Calculations on NiPtCo₂ (No. 139) with HISS (remark: without LO-TO splitting) yield a highest optical phonon frequency at Γ of 228 cm^-1.
With GGA-PBEsol, we obtain for V₃Mg₂O₈ (No. 186) (remark: doubtful: the cells may differ in a second way, such as a distortion that only some of them made, so their differences needn't come from the stated change; without LO-TO splitting) a highest optical phonon frequency at Γ of 777 cm^-1.
Calculations on Ga₄HgAs₄S (No. 160) with r²SCAN (remark: without LO-TO splitting) yield a highest optical phonon frequency at Γ of 356 cm^-1.
Calculations on AlScLa₂O₆ (No. 148) with r²SCAN (remark: without LO-TO splitting) yield a highest optical phonon frequency at Γ of 731 cm^-1.
Calculations on CsCu3Se2 (P-3m1) with PET-MAD-S 1.6+D3(BJ) (machine-learned potential) (remark: without LO-TO splitting) yield a highest optical phonon frequency at Γ of 334 cm^-1.
Calculations on Bi₂In₂AuAg (No. 22) with HSE (remark: doubtful: it relaxed to a cell whose proportions differ from the given one's by over 8%; without LO-TO splitting) yield a highest optical phonon frequency at Γ of 142 cm^-1.
Calculations on GaTaHfC (No. 164) (biaxially strained by +1% in the (11-20) plane) with GGA-PBEsol (remark: without LO-TO splitting) yield a highest optical phonon frequency at Γ of 665 cm^-1.
Calculations on Al₃MgBa (No. 119) (+2% strain along [100], no Poisson relaxation) with GGA-PBEsol (remark: without LO-TO splitting) yield a highest optical phonon frequency at Γ of 315 cm^-1.
Calculations on ZrTa₅ (No. 65) with r²SCAN (remark: without LO-TO splitting) yield a highest optical phonon frequency at Γ of 178 cm^-1.
Calculations on GaBP₂ (No. 160) (biaxially strained by +3% in the (0001) plane) with GGA-PBEsol (remark: without LO-TO splitting) yield a highest optical phonon frequency at Γ of 719 cm^-1.
Calculations on ZnY₂Mg (No. 123) with GGA-PBEsol (remark: without LO-TO splitting) yield a highest optical phonon frequency at Γ of 219 cm^-1.
With rev-vdW-DF2, we obtain for MgTe (R-3m) (-1% uniaxial strain along [11-20]) (remark: without LO-TO splitting) a highest optical phonon frequency at Γ of 253 cm^-1.
With r²SCAN, we obtain for AuSb₂ (gold diantimonide) (No. 58) (remark: without LO-TO splitting) a highest optical phonon frequency at Γ of 162 cm^-1.
With optB88-vdW, we obtain for Rb2LiIrI6 (P-3m1) (remark: without LO-TO splitting) a highest optical phonon frequency at Γ of 262 cm^-1.
Calculations on BiIn₄ (No. 164) with GGA-PBEsol (remark: without LO-TO splitting) yield a highest optical phonon frequency at Γ of 117 cm^-1.
With rigid-ion Morse (force field), we obtain for Sc₄Ba₃O₉ (No. 148) (remark: without LO-TO splitting) a highest optical phonon frequency at Γ of 835 cm^-1.